{"compound": "free-standing (100) slab of antipolar orthorhombic (Pbca) Hf0.5Zr0.5O2 with 6 cation layers", "system": "indices in the a, b, c = 10.0, 5.2, 5.1 Å setting, Hf/Zr alternating plane by plane, after adsorption of 4 H2O per side per 27 Å² cell", "method": "HSE06 on r²SCAN+rVV10 geometries", "remark": "the same calculation in r2SCAN+rVV10 missed its lab check; the bare film is only metastable", "total-energy change on adsorption per H2O added to the pristine slab (negative if stabilizing) [eV]": -1.030}